Simulation summary

Ni2Al9 [P21/c], neutral antisite Al on the Ni sublattice, periodic cell with 44 atoms by r2SCAN+rVV10 -> density of electronic states g(E) within roughly 0.4 eV on either side of the Fermi level 0.326 states/eV per atom
Y3LuNi16Cd4 [P-43m] by GGA-PBEsol -> density of electronic states g(E) within roughly 0.4 eV on either side of the Fermi level 0.865 states/eV per atom, ΔH_mix relative to YNi4Cd (F-43m) and LuNi4Cd (F-43m) 0.209 meV atom⁻¹
Ti2FeIr [Fm-3m] by BEEF-vdW -> density of electronic states g(E) within roughly 0.4 eV on either side of the Fermi level 0.693 states/eV per atom, spin polarization ratio near the Fermi energy 40.43 %, largest atomic spin magnetic moment 1.413 μ_B
Nb2PtNi [I4/mmm], neutral Nb vacancy, 36-atom cell by MS-B86bl -> density of electronic states g(E) within roughly 0.4 eV on either side of the Fermi level 0.786 states/eV per atom
MgLaSn2 [I-42m] by HISS -> density of electronic states g(E) within roughly 0.4 eV on either side of the Fermi level 0.204 states/eV per atom
W3ReS2Se6 [Pm], neutral Se vacancy (site 5 of 6), periodic cell with 24 atoms by HSE -> density of electronic states g(E) within roughly 0.4 eV on either side of the Fermi level 0.051 states/eV per atom
VNi7 [P-6m2], neutral Ni vacancy (site 2 of 3), periodic cell with 24 atoms by vdW-DF3-opt1 -> density of electronic states g(E) within roughly 0.4 eV on either side of the Fermi level 1.524 states/eV per atom
Sb8Te3 [C2/m] by HSE06+D3(BJ) -> density of electronic states g(E) within roughly 0.4 eV on either side of the Fermi level 0.127 states/eV per atom